DFT results

Formula	Symmetry	Method	Atomic volume [Å³/atom]
Sn₂TeSe	P4/mmm, #123	PET-MAD-S 1.6 (machine-learned potential)	30.1